{"formula": "In3Ag3Y3SrBa2", "sg": "Imm2, #44", "xc": "PET-OMAD-S (machine-learned potential)", "heat of formation [eV/atom]": -0.2}
{"formula": "Ga4Al2N3AsP2", "sg": "R3", "xc": "PET-OMat-S (machine-learned potential)", "heat of formation [eV/atom]": -0.4}
{"formula": "NbCrN", "sg": "P4/nmm", "xc": "mBEEF", "remark": "doubtful: it includes the strain energy of another functional's geometry", "heat of formation [eV/atom]": -0.7}
{"formula": "Ti2Hf3Sb3", "sg": "P6_3/mcm, #193", "xc": "PET-OMat-S (machine-learned potential)", "heat of formation [eV/atom]": -0.5}